Simulation summary

| Compound | Space group | Theory | E$_{b}$ (Wannier-Mott) [eV] | Exciton radius in the hydrogenic Wannier-Mott model [Å] |
|---|---|---|---|---|
| IrSbS | Pca21 | the Wannier-Mott model (on r2SCAN's masses and permittivity) | 0.062 | 8.1 |
| chalcopyrite CuBSe$_{2}$ | I$\bar{4}$2d, tetragonal | the Wannier-Mott model (on r2SCAN's masses and permittivity) | 0.036 | 22.9 |
| LiNbO3-type SnZnO$_{3}$ | R3c, rhombohedral | the Wannier-Mott model (on r2SCAN's masses and permittivity) | 0.151 | 11.1 |